layered hexagonal (held flat) GaN with Zn on 8.33% of the cation sites and Zr on 8.33% of the cation sites, clamped to the wurtzite phase's (0001) plane at +2% biaxial strain, one quasi-random Ga40Zn4Zr4N48 cell by r2SCAN+rVV10 (remark: not checked against measurements) -> energy relative to the wurtzite film 356.5 meV per formula unit